Computed values

* In3GaSe4 in Pm, sheet, 1 layer: PBE+D3(BJ) mean nearest-neighbour (NN) spacing 2.587 Å, out-of-plane distance between the outermost atoms 5.370 Å, cell length a 3.950 Å, b-axis length 6.850 Å
* W in Im-3m, (111) surface, 5.5 Å film: PBE mean nearest-neighbour (NN) spacing 2.559 Å, slab thickness d between the centres of the outermost atoms 3.928 Å, minimum atomic pair distance r_min 2.550 Å
* ordered Ge0.5Si0.5O2 in No. 20, (110)-oriented surface, 10.2 Å thick film: PBE mean nearest-neighbour (NN) spacing 1.668 Å, slab thickness d between the centres of the outermost atoms 6.896 Å, minimum atomic pair distance r_min 1.631 Å
* ThOS in P4/nmm, (100) surface, 5.9 Å film: r2SCAN mean nearest-neighbour (NN) spacing 2.474 Å, slab thickness d between the centres of the outermost atoms 5.193 Å, minimum atomic pair distance r_min 2.191 Å
* SiGeC2 in P4/mmm, (110) surface, 4.2 Å film: PBE mean nearest-neighbour (NN) spacing 2.041 Å, slab thickness d between the centres of the outermost atoms 2.260 Å, minimum atomic pair distance r_min 1.964 Å
* ordered GaP0.5As0.5 in No. 12, (100)-oriented surface, 6.6 Å thick film: PBE mean nearest-neighbour (NN) spacing 2.364 Å, slab thickness d between the centres of the outermost atoms 7.257 Å, minimum atomic pair distance r_min 2.340 Å
* ordered In0.5Al0.5BSb2 in No. 8, (010)-oriented surface, 6.1 Å thick film: PBEsol mean nearest-neighbour (NN) spacing 2.276 Å, slab thickness d between the centres of the outermost atoms 4.889 Å, minimum atomic pair distance r_min 1.731 Å
* TiCu, (001) film, about 12 Å thick, with W for the outermost Ti: PBE mean nearest-neighbour (NN) spacing 2.604 Å, out-of-plane distance between the outermost atoms 10.11 Å, minimum distance d_min from a substitution site to any atom in the rest of the slab 2.624 Å
* PtSeTe in No. 156, (11-20)-oriented surface, 7.8 Å thick film: PBEsol mean nearest-neighbour (NN) spacing 2.509 Å, slab thickness d between the centres of the outermost atoms 5.960 Å, minimum atomic pair distance r_min 2.418 Å
* rock salt cadmium oxide, (110)-oriented surface, 9.9 Å thick film: r2SCAN mean nearest-neighbour (NN) spacing 2.292 Å, slab thickness d between the centres of the outermost atoms 8.193 Å, minimum atomic pair distance r_min 2.264 Å
* C40 NbSi2 in P6222, (0001) surface, 8.8 Å film: PBEsol mean nearest-neighbour (NN) spacing 2.563 Å, slab thickness d between the centres of the outermost atoms 6.600 Å, minimum atomic pair distance r_min 2.540 Å
* Si2CGe in P3m1, (11-20) surface, 3.5 Å film: PBE mean nearest-neighbour (NN) spacing 1.993 Å, slab thickness d between the centres of the outermost atoms 2.894 Å, minimum atomic pair distance r_min 1.763 Å